{"compound": "Mg2Zn2H5F3", "space_group": "Cm", "method": "r2SCANh", "remark": "doubtful: it includes the strain energy of another functional's geometry", "ΔE_mix vs. P-421m MgZnF4 and P-421m MgZnH4 [meV atom⁻¹]": 1.719}